First-principles data

* amorphous B₀.₅₃Ca₀.₃₁Si₀.₁₆O₁.₄₂₅: r2SCAN with HSE06's shift (remark: a learned potential made the glass) theoretical Tauc gap 6.77 eV, refractive index at 633 nm 1.589
* amorphous Ti₀.₄₆Nb₀.₃Ge₀.₂₄O₂.₁₅: r2SCAN with HSE06's shift (remark: a learned potential made the glass) theoretical Tauc gap 4.18 eV, refractive index at 633 nm 2.137
* amorphous Si₀.₅₈Al₀.₃₂P₀.₁O₁.₈₉: r2SCAN with HSE06's shift (remark: a learned potential made the glass) theoretical Tauc gap 6.81 eV, refractive index at 633 nm 1.515
* amorphous Y₀.₆₇Hf₀.₁₉Zr₀.₁₄O₁.₆₆₅: r2SCAN with HSE06's shift (remark: a learned potential made the glass) theoretical Tauc gap 5.29 eV, refractive index at 633 nm 2.032
* amorphous Si₀.₅₁B₀.₃₄Ge₀.₁₅O₁.₈₃: r2SCAN with HSE06's shift (remark: a learned potential made the glass) theoretical Tauc gap 6.79 eV, refractive index at 633 nm 1.474
* amorphous Nb₀.₇₈Si₀.₁₅Ti₀.₀₇O₂.₃₉: r2SCAN with HSE06's shift (remark: a learned potential made the glass) theoretical Tauc gap 4.31 eV, refractive index at 633 nm 2.020
* amorphous Hf₀.₅Ti₀.₂₅Te₀.₂₅O₂: r2SCAN with HSE06's shift (remark: a learned potential made the glass) theoretical Tauc gap 3.97 eV, refractive index at 633 nm 2.175
* amorphous Si61Y39 oxynitride with 27% N: r2SCAN with HSE06's shift (remark: a learned potential made the glass) theoretical Tauc gap 4.88 eV, refractive index at 633 nm 1.847